monolayer GeS in the SnS structure, at +4% strain along the zigzag axis with the other axis held, uniform polarization reversal at fixed lattice; DFT (LDA) (remark: not checked against measurements); switching barrier: 38.71 meV per 4-atom cell